- pyrochlore bismuth pyrotitanate: G₀W₀@r2SCAN, with spin-orbit coupling where it matters, averaged at 300 K, over all directions mean effective mass of conduction electrons from one-shot GW 0.694 m0